Computed values

crystal; symmetry; theory; B0 [GPa]
ZrCu3Zn9; C2/m; r²SCAN; 120